a-Si-Y-O-N (cation ratio Si:Y = 94:6, N/(N+O) = 0.09) | a learned potential | mass per unit volume 2.468 g/cm³ | atom density 69.638 atoms/nm³ | ⟨CN_cation⟩ 4.104
a-SiO (atomic ratio Si:O = 33.3:66.7), Eu atom occupying a Si site (EuSi), mean value for the sites sampled | HSE06 (remark: this method missed its lab check; a learned potential made the glass; HSE06 spreads holes too much in silica) | unrelaxed charge transition level from E_VBM, 0 → -1 in the 0 geometry 4.43 eV | unrelaxed charge transition level, energy below E_CBM, 0 → -1 in the 0 geometry 3.07 eV | unrelaxed charge transition level from E_VBM, -1 → 0 in the -1 geometry 1.05 eV | unrelaxed charge transition level, energy below E_CBM, -1 → 0 in the -1 geometry 6.44 eV | unrelaxed charge transition level from E_VBM, -2 → -1 in the -2 geometry 5.70 eV | unrelaxed charge transition level, energy below E_CBM, -2 → -1 in the -2 geometry 1.79 eV
a-Si-B-O-N (cation ratio Si:B = 60:40, N/(N+O) = 0.46) | r2SCAN+rVV10 (remark: a learned potential made the glass) | harmonic vibrational heat capacity per unit mass at 500 K 1.05 J/(g K) | harmonic vibrational heat capacity per unit mass at 600 K 1.14 J/(g K)
a-Ge–Sb–Te (12 at.% Ge, 19 at.% Sb and 69 at.% Te) | r2SCAN with HSE06's shift (remark: a learned potential made the glass; this method failed a lab check: Tauc gap, between like materials) | computed Tauc bandgap E_g 0.590 eV